{"formula": "gold(100) on AgScO2(01-12), lattice match 3", "xc": "r²SCAN+rVV10", "shortest distance across [Å]": 2.36, "interface dipole [eV]": 0.720}
{"formula": "beryllium(0001) on platinum disulfide (0001)", "xc": "r²SCAN+rVV10", "shortest distance across [Å]": 2.09, "interface dipole [eV]": -0.0455}
{"formula": "Fm-3m Au(111) on R-3m NiBr2(0001), fit 2", "xc": "r²SCAN+rVV10", "shortest distance across [Å]": 3.13, "interface dipole [eV]": 0.173}
{"formula": "chromium(110) on molybdenum diselenide (0001)", "xc": "r²SCAN+rVV10", "shortest distance across [Å]": 2.44, "interface dipole [eV]": 0.321}
{"formula": "niobium(110) on Ag3PSe4(010)", "xc": "r²SCAN+rVV10", "shortest distance across [Å]": 2.50, "interface dipole [eV]": -0.537}
{"formula": "Fm-3m LiH(100) on Fd-3m Si(100)", "xc": "r²SCAN+rVV10", "shortest distance across [Å]": 1.53, "interface dipole [eV]": -1.72}
{"formula": "Fd-3m YNi2(111) on P-4m2 CdZnTe2(100) [zincblende (110)]", "xc": "r²SCAN+rVV10", "shortest distance across [Å]": 2.44, "interface dipole [eV]": -0.974}
{"formula": "TmMg(100) on tungsten disulfide (0001)", "xc": "r²SCAN+rVV10", "shortest distance across [Å]": 2.64, "interface dipole [eV]": -1.32}
{"formula": "gallium phosphide (100) on zinc diphosphide (001), lattice match 2", "xc": "r²SCAN+rVV10", "shortest distance across [Å]": 2.19}
{"formula": "Fm-3m Pb(110) on Fd-3m CoCr2O4(110)", "xc": "r²SCAN+rVV10", "shortest distance across [Å]": 2.36, "interface dipole [eV]": -0.800}
{"formula": "hafnium carbide (100) on Ba3GeO(010)", "xc": "r²SCAN+rVV10", "shortest distance across [Å]": 2.09, "interface dipole [eV]": 2.18}
{"formula": "lutetium(0001) on beryllium diphosphide (11-1)", "xc": "r²SCAN+rVV10", "shortest distance across [Å]": 2.80, "interface dipole [eV]": -0.898}
{"formula": "Im-3m K(100) on R-3m KYS2(10-14)", "xc": "r²SCAN+rVV10", "shortest distance across [Å]": 3.18, "interface dipole [eV]": -0.149}
{"formula": "dicobalt silicide (001) on BaMg2Sb2(10-11)", "xc": "r²SCAN+rVV10", "shortest distance across [Å]": 2.49, "interface dipole [eV]": 1.44}
{"formula": "Im-3m Mo(110) on Pnma Sb2S3(100), fit 2", "xc": "r²SCAN+rVV10", "shortest distance across [Å]": 2.37, "interface dipole [eV]": -0.137}
{"formula": "ScPt3(100) on titanium dioxide (100) [P42/mnm]", "xc": "r²SCAN+rVV10", "shortest distance across [Å]": 1.99, "interface dipole [eV]": -0.863}
{"formula": "titanium(0001) on aluminum phosphide (111)A", "xc": "r²SCAN+rVV10", "shortest distance across [Å]": 2.41, "interface dipole [eV]": -0.110}
{"formula": "ruthenium aluminide (100) on InGaO3(0001), lattice match 4", "xc": "r²SCAN+rVV10", "shortest distance across [Å]": 1.92, "interface dipole [eV]": -0.744}
{"formula": "titanium ditelluride (0001) on aluminum arsenide (110)", "xc": "r²SCAN+rVV10", "shortest distance across [Å]": 3.57, "interface dipole [eV]": 0.103}
{"formula": "gold(111) on Al5C3N(0001)", "xc": "r²SCAN+rVV10", "shortest distance across [Å]": 2.51, "interface dipole [eV]": 1.40}
{"formula": "silver(111) on K2Pt(111)", "xc": "r²SCAN+rVV10", "shortest distance across [Å]": 2.63, "interface dipole [eV]": 3.11}
{"formula": "HoTl(110) on monoclinic HZO(10-2) [ferroelectric hafnia (210)]", "xc": "r²SCAN+rVV10", "shortest distance across [Å]": 2.18, "interface dipole [eV]": 0.605}
{"formula": "I4/mcm Mo2B(101) on Fm-3m MgSe(100), fit 2", "xc": "r²SCAN+rVV10", "shortest distance across [Å]": 2.43, "interface dipole [eV]": 0.937}
{"formula": "Pm-3m NdZn(110) on P-3m1 SrMg2N2(10-11)", "xc": "r²SCAN+rVV10", "shortest distance across [Å]": 2.54, "interface dipole [eV]": 1.79}
{"formula": "ytterbium(110) on indium antimonide (110)", "xc": "r²SCAN+rVV10", "shortest distance across [Å]": 2.91, "interface dipole [eV]": -1.46}
{"formula": "Ti3AlC(100) on CaAgAs(10-10)", "xc": "r²SCAN+rVV10", "shortest distance across [Å]": 2.52, "interface dipole [eV]": 0.648}
{"formula": "niobium(110) on tantalum pentoxide (100), lattice match 2", "xc": "r²SCAN+rVV10", "shortest distance across [Å]": 2.13, "interface dipole [eV]": 0.145}
{"formula": "dysprosium dihydride (110) on InGa3N4(010) [wurtzite (11-20)]", "xc": "r²SCAN+rVV10", "shortest distance across [Å]": 1.71, "interface dipole [eV]": -2.17}
{"formula": "Fm-3m Cu(100) on P21 AsS2(100)", "xc": "r²SCAN+rVV10", "shortest distance across [Å]": 2.16, "interface dipole [eV]": -0.243}
{"formula": "copper disulfide (100) on barium zirconate (100)", "xc": "r²SCAN+rVV10", "shortest distance across [Å]": 2.83, "interface dipole [eV]": 0.0815}
{"formula": "Fm-3m Al(110) on Amm2 KNbO3(010)", "xc": "r²SCAN+rVV10", "shortest distance across [Å]": 1.75, "interface dipole [eV]": 0.0406}
{"formula": "Mo3Te4(01-12) on AgCd2GaS4(100)", "xc": "r²SCAN+rVV10", "shortest distance across [Å]": 2.63, "interface dipole [eV]": -0.0755}